formula & symmetry & case & theory & remark & result \\
\hline
4H-CSi & P6$_3$mc & defect pair of oxygen at the carbon position and oxygen at the carbon position, 4H phase, q = +2, C lattice site with 4 C–Si distances of 1.88–1.90 Å & DFT-r2SCAN & - & net atomic charge from Bader analysis for one Si atom 2.0 Å from the center of the defect 2.02 e; net atomic charge from Bader analysis for one Si atom 2.1 Å from the center of the defect 2.80 e; net atomic charge from Bader analysis for one Si atom 2.2 Å from the center of the defect 2.80 e; net atomic charge from Bader analysis for one C atom 2.5 Å from the center of the defect -2.72 e; 2-atom average of the Si net atomic charge (Bader) at 2.6 Å from the defect center 2.80 e; net atomic charge from Bader analysis for one C atom 2.6 Å from the center of the defect -2.72 e \\
fluorinated α-Al2O3(0001), with 15.3 bridging F per nm² & - & recoil ejection of O from the surface, O sitting 2.07 Å below the top atom, 4-fold coordinated to substrate Al, one run after a 23.24 eV kick straight out along the normal, lateral cell area 1.37 nm², 0 K & r2SCAN molecular dynamics & - & vertical rise Δz of O at 58.33 fs 3.52 Å; vertical rise Δz of O at 73.47 fs 4.01 Å; vertical rise Δz of O at 91.91 fs 4.58 Å; vertical rise Δz of O at 106.66 fs 5.03 Å \\
reconstructed fluorinated rutile TiO$_2$(110) surface with terminal and bridging F, after adsorption of 1.7 HF/nm² & - & reaction HF(g) → HF(surface, split or whole), simulation cell with a 1.15 nm² cross-section parallel to the surface & rev-vdW-DF2//r2SCAN+rVV10 & not checked against measurements; a rebuilt layer, which a real surface needn't reach; sensitive to the slab's thickness & mean differential reaction energy over the range from zero to this coverage -0.84 eV; mean ΔE$_{rxn}$ from 0.9 nm⁻² up to this coverage -0.84 eV \\
Si(100)-(2×1) surface with every dimer terminated by one H per atom, loaded with 0.8 HF/nm² & - & simulation cell with a 1.18 nm² cross-section parallel to the surface & r2SCAN+rVV10 & a rebuilt layer, which a real surface needn't reach; this method missed its lab check on level shifts & change in the vacuum level from the unmodified surface, with potentials aligned deep in the slab 0.16 eV \\
H interstitial in an amorphous Ga-Zn mixed oxide (Ga:Zn = 1:1 by moles of metal) & - & structure 2, 162 atoms per cell, E$_F$ = E$_C$, μ = ½E(H$_2$) & DD-PBE0 & a learned potential made the glass; not checked against measurements; corrected for the glass's own relaxation & ΔE$_f$ of the most stable configuration among the sites, q = +1 0.12 eV \\
amorphous In-Ga-Zn-O (In:Ga:Zn = 4:2:3) & - & O atom (bonded to 1 Ga and 2 Zn; 3.79 Å from the defect) at interstitial H (charge -1; as a hydroxyl; nearest metals In at 2.3 Å, In at 2.5 Å, Zn at 2.5 Å, In at 2.6 Å and In at 2.8 Å) & DFT-r2SCAN & not checked against measurements; a learned potential made the glass; metals trap two of the electrons, and in HSE06 such forms are almost never as stable as charge +1; without the cell's charged background, about 0.2 eV higher per unit of positive charge; with the core hole its sign may differ & initial-state oxygen 1s core-electron binding energy minus its mean value in the film without defects -0.32 eV; O 1s binding energy shift in the initial-state approximation, relative to the same atom without the defect 0.20 eV \\
amorphous La2Si2O7 & - & reaction Si-O + H2O → Si-OH + H-O of one molecule with one Si-O bond, lowest found in a search over such bonds & r2SCAN on r2SCAN+rVV10 geometries & barely checked against measurements; a learned potential made the glass; probably about 0.2 eV too low, to judge by coupled cluster on molecules; the search is unsure in glasses with a metal; the attacked bond doesn't fully break & relative TS energy ΔE$_{TS}$ (w.r.t. the gas-phase reactant and guest-free glass) 0.30 eV \\
zinc-blende BP & F$\bar{4}$3m & oxygen at the phosphorus position, q = +1, defect density 1×10²⁰ cm⁻³, RTA at 300 K, without phonon-carrier scattering & PBEsol (partly with r2SCAN force constants) + T-matrix and Boltzmann transport & the same calculation in r2SCAN missed its lab check on dopants that give free carriers & frequency below which phonons carry 50% of the heat 3.5 THz; cutoff phonon mean free path for 50% accumulation of κ$_{lat}$ 760 nm \\
the reaction ScCl* → Sc* + Cl* on Al/Sc-terminated Al3Sc(111) precovered with 13.8 Al per nm² & - & 1.16 nm² cell & rev-vdW-DF2 & this method missed its lab check on clean surfaces' barriers & transition-state energy relative to the adsorbed reactant 1.30 eV; reverse barrier referenced to the products adsorbed separately 0.08 eV; change in transition-state energy from the clean surface, with both energies relative to the gas 0.74 eV \\
reaction MoCp(CO)(NO)* → Mo(CO)(NO)* + (Cp)* on Mo(110) & - & - & rev-vdW-DF2 & this method puts whole depositions too far uphill & energy of reaction with all species adsorbed separately 0.33 eV \\
Al$_2$MgO$_4$ spinel & Fd$\bar{3}$m & iron at the magnesium position, each chemical potential set to the energy per atom of the pure element & rev-vdW-DF2 with HSE06 band edges & not checked against measurements & formation energy with the Fermi level at midgap 3.96 eV; favored charge state for the Fermi level at the gap center 1 e \\
Si–Si bond oxidation by HO$_2$⁻ in water at a SiF$_2$-Si edge site of the H-capped Si10 cage cluster modeling Si(100) & - & 3 additional explicit waters, etchant concentration 1 mol L⁻¹, via a stepwise oxidation mechanism, not the lowest route located & PBE0-D3(BJ)/SMD//B3LYP-D4 & this method missed its lab check; rough, as a constrained structure stands in for a saddle & Gibbs free energy of activation ΔG‡ at 25 °C for the greatest climb from the reactants or any previously reached minimum 43.4 kJ/mol \\